{"compound": "triclinic Ni3Os2O8", "space_group": "No. 1", "method": "r2SCAN+U", "energy of formation [eV per atom]": -1.18}
{"compound": "K2HgSnTe4", "space_group": "I-42m", "method": "DD-RSH-CAM with spin-orbit coupling", "theoretical band gap [eV]": 1.16}
{"compound": "MgGeAsP", "space_group": "I212121", "method": "r²SCAN", "volume [Å³ per atom]": 23.3}
{"compound": "monoclinic Ta2O4ICl", "space_group": "No. 12", "method": "r2SCAN+rVV10", "shear modulus [GPa]": 39, "Young's modulus [GPa]": 95}
{"compound": "TlBiP2S6", "space_group": "P21", "method": "r2SCAN+rVV10", "density [g/cm³]": 4.65, "energy above competing phases [meV/atom]": -17, "cohesive energy [eV/atom]": 3.48}
{"compound": "orthorhombic CsFe4S4I", "space_group": "No. 65", "method": "r²SCAN", "largest atomic moment [μB]": 2.94, "magnetisation [T]": 0.00, "lead of parallel spins over the best other order [meV per magnetic atom]": -349.8}
{"compound": "SnClF", "space_group": "Pnma", "method": "HSE06+D3", "theoretical least direct gap [eV]": 4.23, "density [g/cm³]": 4.36, "energy above competing phases [meV/atom]": -4}
{"compound": "hexagonal Na5Li", "space_group": "No. 187", "method": "r²SCAN", "net moment [μB per atom]": 0.00}
{"compound": "PbMnCl4", "space_group": "I41/a", "method": "r2SCAN+U", "volume [Å³ per atom]": 26.5}
{"compound": "cubic ZrRh2Be", "space_group": "No. 225", "system": "element: Be", "method": "PBEsol, harmonic", "lowest optical phonon at Γ (negative if imaginary) by PBEsol [cm⁻¹]": 190, "highest phonon at Γ without the LO shift by PBEsol [cm⁻¹]": 308, "lowest phonon among the waves that double the cell (negative if imaginary) by PBEsol [cm⁻¹]": 89, "most imaginary phonon (negative, or 0 if there is none) by PBEsol [cm⁻¹]": 0, "top of the phonon spectrum by PBEsol [cm⁻¹]": 381, "mean phonon frequency by PBEsol [cm⁻¹]": 206}
{"compound": "hexagonal CaNb4Fe8", "space_group": "No. 191", "method": "r²SCAN", "net moment [μB per atom]": 0.00}
{"compound": "tetragonal Sc2Rh", "space_group": "No. 140", "method": "r²SCAN", "theoretical band gap [eV]": 0.00}
{"compound": "Hf2N2S", "space_group": "P-3m1", "method": "r²SCAN", "density [g/cm³]": 9.74, "energy above competing phases [meV/atom]": 15, "cohesive energy [eV/atom]": 7.07}
{"compound": "tetragonal Mn6FeAlSi2", "space_group": "No. 87", "method": "r²SCAN", "lead of the lowest order, collinear or not, over parallel spins [meV per magnetic atom]": 147}
{"compound": "monoclinic ZnSbO2F", "space_group": "No. 4", "method": "HSE06+D3", "volume [Å³ per atom]": 15.4}
{"compound": "rhombohedral ZnNi2TeO6", "space_group": "No. 146", "method": "HSE06", "theoretical band gap [eV]": 3.16}